Calculated properties

When Zn4MgS4Se (space group #160) is calculated with PBEsol (remark: without LO-TO splitting), the top zone-centre optical mode is 386 1/cm. We ran optB86b-vdW on intermetallic TaNi5 (space group #189) and found that its average DOS within approximately ±0.2 eV of the Fermi level is 0.792 states/eV per atom. When pyrochlore lutetium stannate is calculated with PBEsol (remark: without LO-TO splitting), the top zone-centre optical mode is 734 1/cm. We ran r2SCAN on the magnesium cadmium mercury telluride MgCd2HgTe4 (space group #111) (under 3 GPa) and found that its calculated Eg (direct) is 1.255 eV.